Simulation summary

At the r2SCAN meta-GGA level, a Si dangling bond (backed by three Si, a centre of the Pb family) near the interface of N-containing SiO2 on Si(110) (1.0 Å from interface 2 on the Si side) (remark: one site in one model; shallow levels aren't counted) shows a stable charge with the Fermi level at the VBM of Si of 0.00 e and a stable charge with the Fermi level at the CBM of Si of -1 e.